We ran PBEsol on C_i⁰ in PdAu [No. 166] (under +0.75% of biaxial strain in the (0001) plane ({111} on the underlying cubic axes), 32-atom cell) and found that its maximum host-atom displacement is 0.075 angstrom.
When Cl_i⁰ in LiAgCl2 [No. 31] (under +0.5% of biaxial strain in the (001) plane, 32-atom cell) is calculated with PBE, the maximum host-atom displacement is 1.516 angstrom.